When the H-Au pair (H_i–Au_Si) in silicon (charge +1, spin 1/2, about C1 symmetry, nucleus: Si with 3 Si at 2.32 to 2.39 Å and 1 Au at 2.36 Å, 4.01 Å from the atom with the most spin) is calculated with HSE06, the atomic spin population (Voronoi partitioning) is 0.058 electrons, the l = 0 projected spin population in the atom's PAW sphere is 0.001 electrons, the p-orbital spin population in the atom's PAW sphere is 0.019 electrons and the d-projected spin magnetization within the atom's PAW sphere is 0.003 electrons.